Calculated properties

CuIn3Sn (C2/m) was studied in r2SCAN, where its electronic density of states at the Fermi level N(E_F) equals 0.36 per eV per atom.